First-principles data

## AlInSc2O6 (R3)
MACE-MPA-0 (machine-learned potential) results
energy of formation: -3.0 eV/atom

## Cr4TmC4 (P4_2/n)
DFT-PBE results
volume: 10 Å³/atom

## Sb4Se3SI4 (Pm), -2% uniaxial strain along [100]
PBE+D3(BJ) results
volume: 30 Å³/atom

## Ag6CSe (P-6m2)
DFT-PBEsol results
density: 8.988 g/cm³
mean distance to the nearest neighbour: 2.443 Å
lattice constant a: 4.460 Å
lattice constant c: 7.916 Å
mean distance from the Ag site to its first shell of neighbours: 2.651 Å

## IrNi2Si6 (I4/mmm)
DFT-PBE results
density of states within about 0.2 eV of the Fermi level: 0.179 states/eV per atom

## L12 PtNi3 (Pm-3m), on the lattice of PtCu3
CHGNet 0.3.0 (machine-learned potential) results
remark: without LO-TO splitting
top optical phonon: 192 cm-1

## CdLiPO4 (I-4), (110) in-plane biaxial strain of +0.8%
DFT-PBE results
lowest optical phonon at the zone centre (negative if imaginary): 131.6 cm⁻¹
mean electronic relative permittivity: 2.771
long-wavelength refractive index (mean over directions): 1.665

## ordered Ge0.25Si0.75 (P-4m2), (100) in-plane biaxial strain of +1%
DFT-PBEsol results
energy relative to the unstrained cell: 2.439 meV/atom
mean in-plane stress, positive in tension: 1.885 GPa

## NbSi5C6 (P3m1)
DFT-PBEsol results
volume: 11 Å³/atom

## KLaTiO4 (P4/nmm), -0.8% biaxial strain in the (001) plane
DFT (LDA) results
hole mass (harmonic mean over directions): 3.779 m_e

## Ni7Mn2Fe3 (Pmmm)
DFT-PBE results
net moment: 1.6 μB/atom

## NbSe2, nanosheet, +1.2% in-plane uniaxial strain perpendicular to the shortest lattice vector
rSCAN results
density of states within about 0.2 eV of the Fermi level: 0.861 states/eV per atom